Simulation summary

rev-vdW-DF2//r2SCAN+rVV10 run on Ge(100)(2×1) with two Br atoms per dimer (one on each Ge), etch step (*Ge)2GeBr2 + HCl(g) → (*Ge)GeBr2Cl + *GeH (HCl breaking the Ge-Ge back bond; once the site has reacted with 1 Br2), lateral cell size: 1.28 nm² (remark: not checked against measurements; includes the strain of a crowded layer; one ligand starts as a bridge to another atom; other bonds change too) finished: product energy relative to the separated reactants = -0.10 eV
B2GP-PLYP-D3(BJ)//ωB97X-D3(BJ) run on gas-phase dissociation Co(iPr-amd)2 → Co(iPr-amd) + iPr-amd, iPr-amd: N,N'-diisopropylacetamidinato (remark: not checked against measurements; spin-contaminated; an electronic state is unsure) finished: BDE at 0 K = 4.80 eV
DFT (r2SCAN) run on an O vacancy with added H near the interface of amorphous SiO2 on amorphous InGaZnO4, 1.5 Å into the amorphous SiO2 from interface 2 (remark: one site in one model; shallow levels aren't counted; the passivant doesn't stay bonded at the defect; includes a wider rearrangement of the stack) finished: charge state stable throughout the band gap of amorphous InGaZnO4 = 3 e
PBEsol on HSE06 geometries run on wurtzite aluminum nitride, Sc_{Al}–Ti_{Al} pair, charge 0, spin 1/2, about Cs symmetry, nucleus: Al with 4 N at 1.87 to 1.90 Å, 3.16 Å from the atom with the most spin, mean of 2 alike (remark: the isotropic part lacks core polarization) finished: ²⁷Al isotropic hyperfine coupling constant = 15.2 MHz, ²⁷Al dipolar hyperfine coupling b (A_∥ = a_iso + 2b) = 1.06 MHz
RPBE + defect scattering theory run on cubic nickel monoaluminide [Pm-3m], added Al atom, kick-out configuration on an Ni site (remark: not checked against measurements; a host atom left its site as it relaxed; may depend on the cell's size) finished: dρ_0/dc (c → 0) = 10.9 μΩ cm per at.%
r2SCAN + T-matrix and Boltzmann transport run on zinc-blende indium(III) arsenide [F-43m], point defect Sn_{As}, +1 charge state with 2 unpaired e⁻, excluding scattering by free carriers (remark: this method missed its lab check on dopants that give free carriers; the defect's scattering is probably a little low; leaves out scattering by the defect's spin or reorientation; rough, as its electronic state depends on the k-points; the host's gap nearly or wholly closes in this functional; sensitive to a small gap between the defect's levels) finished: 300 K lattice thermal conductivity at a defect density of 1E17 cm-3 = 24.1 W/m-K, lattice component of the thermal conductivity at room temperature with 1 × 10¹⁸ defects per cm³ = 23.6 W/m-K, phonon thermal conductivity at room temperature and a defect density of 1 × 10¹⁹ cm⁻³ = 20.1 W/m-K, phonon thermal conductivity at room temperature and a defect density of 1 × 10²⁰ cm⁻³ = 12.0 W/m-K, lattice thermal conductivity (LTC) with 1 × 10^21 defects/cm^3 at room temperature = 5.21 W/m-K
DFT-LDA run on anatase TiO2 co-doped with 1 Pb substituting for Ti and 2 interstitial H per 16 formula units, lowest in energy of the arrangements tried, relaxed to σ_ij = 0, C2 space group, ideal anatase frame with a ≤ b, one domain, fixed-strain response at 0 K (remark: the same calculation in r2SCAN+rVV10 missed its lab check) finished: min. principal dielectric constant (static) = 26.5, intermediate principal value of the static permittivity tensor = 38.6, static relative permittivity ε_r (maximum principal value) = 40.9
PBEsol on HSE06 geometries run on monoclinic hafnium dioxide [P21/c], Nb_{Hf}–Y_{Hf} pair, charge +1, spin 1/2, about C1 symmetry, nucleus: Hf with 7 O at 2.03 to 2.29 Å, 2.14 Å from the atom with the most spin (remark: the isotropic part lacks core polarization) finished: ¹⁷⁷Hf isotropic hyperfine parameter a_iso = -12.3 MHz, ¹⁷⁷Hf anisotropic hyperfine parameter b (A∥ = a + 2b) = -0.41 MHz
ωB97X-D3(BJ) run on transition state of the gas-phase protolysis Mo(CH2CHCH2)Cp(CO)2 + (CH3)2NNH2 → Mo(CH3N(CH3)NH)Cp(CO)2 + CH3CHCH2, on the singlet potential energy surface finished: r_Mo–C (breaking bond) = 2.50 Å, Mayer bond index of the breaking Mo···C bond = 0.83, r_H–N (breaking bond) = 1.38 Å, Mayer bond index of the breaking H···N bond = 0.31, bond-forming Mo···N distance = 2.18 Å, Mayer's bond order for the nascent molybdenum-nitrogen bond = 0.63
PBE0-D3(BJ)/SMD//B3LYP-D4 run on Si-O scission by HF with H3PO4 (aqueous, SiO2 modeled as the cluster Si(OSiH3)(OH)F-OSiH3), with 3 extra water molecules treated explicitly, 1 mol L⁻¹ preassembled etchant, via an associative pathway (remark: this method missed its lab check; the change with temperature is unreliable) finished: log10 of the per-bond transition state theory rate in s⁻¹ at 80 °C with 1 M preformed etchant complex = 5.1, log10 of the per-bond transition state theory rate in s⁻¹ at 160 °C with 1 M preformed etchant complex = 4.7
r2SCAN on HSE06 geometries run on 4H-silicon carbide, point defect Au_{i}, 4H polytype, charge 0, spin 1/2, about C1 symmetry, nucleus: Au with 3 C at 1.98 to 2.41 Å and 4 Si at 2.15 to 2.58 Å, part of the defect, 2.15 Å from the atom with the most spin (remark: this charge is never the stable one) finished: integrated spin magnetization in the atom's Voronoi volume = 0.005 electrons
rev-vdW-DF2 run on decomposition of surface-bound CHCHCHC to surface-bound CCHCHC and hydrogen adatom on Ir(100) (remark: not checked against measurements) finished: ΔE of reaction with adsorbates at infinite separation = -0.20 eV
rev-vdW-DF2//r2SCAN+rVV10 run on a-InGaZnO4 surface, no adsorbates, etch step *In + *OH + HBr(g) → *In-Br + H2O(g) (HBr turning OH into H2O, with its Br going to In; once the site has reacted with 1 HBr), in-plane supercell area: 1.16 nm2 (remark: not checked against measurements; one patch of a glass that a learned potential made; other bonds change too; the path doesn't form the gaseous product; the reference surface relaxed to a lower form) finished: reverse reaction barrier with the products still adsorbed = 1.24 eV
ωB97M-V//r2SCAN+rVV10 run on rutile TiO2(110) after surface fluorination to a terminal F coverage of 5.2/nm² and a bridging F coverage of 5.2/nm², etch step *TiF2 + *O + HF(g) + H2O(g) → *TiF2-F + *O-H + H2O(g) (HF splitting its H-F bond over TiF2 and O, with H2O as the proton's relay), Ti–O = 1.86/1.90/1.90/2.02 Å and Ti–F = 1.97/1.97 Å for one Ti of the site before the step, 1.15 nm² supercell (remark: not checked against measurements; sensitive to the slab's thickness; the product is barely a minimum; the surface is metastable, as it has a lower form) finished: reaction energy with products still adsorbed, relative to the separated reactants = -0.03 eV
DFT (r2SCAN) run on diffusion of the interstitial H along the Σ9 (221)[1-10] symmetric tilt grain boundary in fluorite CoSi2 (remark: not checked against measurements) finished: E_m along [1-10] = 0.65 eV, E_m along [11-4] = 0.89 eV, minimum migration barrier over directions, relative to the bulk value = 0.45 eV, migration barrier in the easiest direction minus the bulk's, plus the segregation energy = -0.25 eV
hybrid DFT (HSE06) run on wurtzite gallium(III) nitride [P63mc], Ca_{Ga}–F_{N} pair, charge 0, spin 1/2, about C1 symmetry, nucleus: N with 4 Ga at 1.93 to 1.96 Å, 1.96 Å from the atom with the most spin, the higher in isotropic coupling's size of 2 such (remark: this charge is never the stable one) finished: ¹⁴N HFC principal value A_ii (lowest in magnitude) = 35.8 MHz, principal component of A(¹⁴N) with the second-largest magnitude = 36.2 MHz, principal ¹⁴N hyperfine coupling constant of largest magnitude = 48.7 MHz, part of the ¹⁴N hyperfine constant a_iso due to core-electron spin polarization = -3.60 MHz
PBE0-D3(BJ)//ωB97X-D3(BJ) run on the gas-phase ligand exchange Rh(hfac)(CO)2 + SiH2I2 → RhI(CO)2 + SiH2IOC(CF3)(CHC(CF3)(O)), hfac: hexafluoroacetylacetonate (remark: not checked against measurements; the saddle lies below the separated products) finished: activation enthalpy ΔH‡ at 298 K for the singlet pathway from isolated reactants = 66.3 kJ mol⁻¹
PBEsol (partly with r2SCAN force constants) + T-matrix and Boltzmann transport run on wurtzite indium(III) nitride, point defect O_{i}, q = +1, spin 1/2, defects at 1×10²⁶ m⁻³, phonon-electron scattering omitted, mean over crystal directions (remark: the same calculation in r2SCAN missed its lab check on dopants that give free carriers; the defect's scattering is probably a little low; leaves out scattering by the defect's spin or reorientation; from a small supercell, whose images affect the defect strongly; the host's gap nearly or wholly closes in this functional; rough, as an atom is too loosely held to be harmonic) finished: lattice thermal conductivity suppression (1 − κ_L/κ_L,0) at room temperature = 56 %, excess thermal resistivity at room temperature = 11 m K/kW
G0W0@ωB97X-D3(BJ)//ωB97X-D3(BJ) run on gaseous Ru(acac)2(CO), name: bis(acetylacetonato)(carbonyl)ruthenium (remark: not checked against measurements) finished: binding energy of occupied level 25, counted from the highest, with levels of like energy grouped = 16.4 eV, binding energy of occupied level 26, counted from the highest, with levels of like energy grouped = 17.1 eV, binding energy of occupied level 27, counted from the highest, with levels of like energy grouped = 17.9 eV, binding energy of occupied level 28, counted from the highest, with levels of like energy grouped = 18.2 eV, binding energy of occupied level 29, counted from the highest, with levels of like energy grouped = 19.2 eV, binding energy of occupied level 30, counted from the highest, with levels of like energy grouped = 22.5 eV
r2SCAN ΔSCF on r2SCAN+rVV10 geometries run on fluorinated wurtzite ZnO(10-10) slab, 11.9 F per nm², C atom (bonded to H and 2 O) of intact adsorbed HCOOH, coverage 0.75 × 10¹⁴ cm⁻² (remark: not checked against measurements; the surface is metastable, as it has a lower form; at best metastable, as a reacted form is lower) finished: initial-state contribution to the C 1s core-level shift relative to C bonded to H and 2 O in gaseous HCOOH = 1.81 eV
DFT (r2SCAN) run on Au-doped Σ3 (111)[1-10] symmetric tilt grain boundary in bcc Mo, area per solute atom of 0.69 nm² (remark: not checked against measurements) finished: surface segregation energy from a substitutional site in bulk Mo, solute left at its as-cleaved site (negative if bound) = -1.95 eV
DFT (r2SCAN) run on hexagonal tantalum diboride [P6/mmm], Ru diffusing by the vacancy mechanism, substitutional on the Ta site, paired with V_Ta (remark: not checked against measurements; the ideal crystal is unstable in this method; activation energies built on it missed their lab check) finished: in-plane migration barrier, (001) plane = 4.79 eV, upper bound on the barrier to 3D long-range migration, E_m = 7.79 eV, highest transition-state energy among the impurity hops, referenced to the ground-state impurity–vacancy complex = 2.66 eV
RPBE on r2SCAN geometries run on Si(100)-(2×1), with one Br on each dimer atom, one impact of a neutral 50 eV Ar atom, incident at 30° from the normal, on a line that passes 1.79 Å from Br 2.1 Å above the top and 1.40 Å from Si at the top, slab at 0 K (remark: not checked against measurements; one trajectory, not a mean) finished: reaction energy for initial slab + free projectile → relaxed slab + outgoing species at rest = 3.19 eV
rev-vdW-DF2 run on pristine (111) facet of Pt, ordered monolayer of the amine C6H7N (R-NH2 → RNH2*, R = phenyl), surface density 4.28 molecules per nm², 2 in each cell (remark: not checked against measurements; not every molecule is bonded to the surface) finished: reaction energy per molecule relative to the uncoated surface and gas-phase molecules (negative = favorable) = -1.19 eV, area-normalised energy of reaction between the uncoated substrate and the vapour (negative when exothermic) = -5.1 eV/nm²
PBE0-D3(BJ)/SMD//B3LYP-D4 run on the aqueous cleavage of the Si-O bond of Si(OH)3-OSiH3 (a cluster model of SiO2) by H3PO4, 6 further explicit waters, etchant at 1 mol/L, associative path (remark: this method missed its lab check; a structure keeps a stray imaginary mode) finished: second-intermediate free energy referenced to the free reactants (adduct, 25 °C) = 62.7 kJ mol⁻¹
HSE06 on r2SCAN geometries run on cubic cadmium telluride [F-43m], Al_Cd at the Te core of the 30° Shockley partial dislocation, b = (1/6)⟨112⟩, line along ⟨110⟩, gliding on (111), most stable core structure found, 18.5 Å of dislocation line per defect (remark: the same calculation in r2SCAN missed its lab check in Si; includes the potential of a charged line, which depends on the cell) finished: E_b to the dislocation (q = +1, E_b > 0 attractive) = 0.54 eV
PBEsol on r2SCAN geometries run on cubic platinum dialuminide [Fm-3m], Re diffusing by the vacancy mechanism, substitutional on the Al site, paired with V_Al (remark: the same calculation in r2SCAN missed its lab check; a structure wasn't relaxed in its final electronic state) finished: activation energy of diffusion at a fixed vacancy concentration = 1.67 eV
LAK on r2SCAN geometries run on P63mc phase of GaN incorporating 2.7×10²¹ Zr atoms per cm³ in place of 6.25% of its Ga atoms, periodic dopants in the neutral charge state, lattice vectors of the r2SCAN-relaxed undoped host, spin-orbit effects omitted (remark: not checked against measurements; dopant states pin the Fermi level, so the carrier count is an estimate) finished: average energy of the next-to-lowest minority-spin Zr d band within the conduction band, from the valence band edge = 5.07 eV, minimum of the second-lowest minority-spin Zr d-derived conduction-band level relative to the valence band maximum = 4.51 eV, E_max of the second-lowest minority-spin Zr d level in the CB, referenced to the valence band maximum = 5.94 eV, occupied fraction of the second-lowest minority-spin Zr d-like level in the CB = 0.0 %, percentage of the second-lowest minority-spin Zr d level in the conduction band localized on Zr = 50 %
LAK on r2SCAN geometries run on amorphous indium gallium zinc oxide with an atomic ratio of In:Ga:Zn = 1:1:4, O atom (bonded to 4 Zn; 3.11 Å from the defect) at interstitial H (charge -1; as H on metal; nearest metals Zn at 1.6 Å, Zn at 1.8 Å, Zn at 2.7 Å, Zn at 3.0 Å and Ga at 3.1 Å) (remark: such values missed their lab check; a learned potential made the glass; usually not the lowest form at this charge) finished: electric quadrupole coupling constant C_Q of the O-17 nucleus = -2.61 MHz
r2SCAN ΔSCF run on zinc-blende InP [F-43m], Cd on In's site next to a vacancy of P, charge +2, atom: Cd with 3 P at 2.48 Å, part of the defect (remark: such values missed their lab check, which had only other elements; one k-point can split like atoms by about 0.3 eV) finished: Cd 3d core-level shift with respect to Cd_In in the -1 charge state = 1.29 eV, initial-state contribution to the Cd 3d core-level shift relative to substitutional Cd on the In site in charge state -1 = 1.19 eV, core-hole screening contribution to the Cd 3d binding-energy shift with respect to substitutional Cd_In with charge -1 = 0.10 eV
LAK on r2SCAN geometries run on amorphous indium gallium zinc oxide with an atomic ratio of In:Ga:Zn = 1:1:2, Zn atom (bonded to 5 O; 2.93 Å from the defect) at an O vacancy (charge 0; the missing O was bonded to 1 In, 1 Ga and 2 Zn; nearest metals Ga at 1.6 Å, In at 1.6 Å, Zn at 2.7 Å, Zn at 2.9 Å and Ga at 3.1 Å) (remark: such values missed their lab check; a learned potential made the glass) finished: nuclear quadrupole coupling constant C_Q of ⁶⁷Zn = 16.5 MHz
DFT (PBEsol) run on Fe cluster with 5 atoms on Ti(0001), most stable configuration found, no reaction with the surface (remark: the same calculation in r2SCAN+rVV10 missed its lab check; includes a change of the slab's own moment; a larger cell may hold a lower, longer shape; rests on an intact structure that is metastable against reacting with the surface; the program warned about an electronic state; the slab's magnetism may be an artefact; its magnetic state differs between methods) finished: E_frag (3 + 2 atoms, fragments adsorbed) = 0.46 eV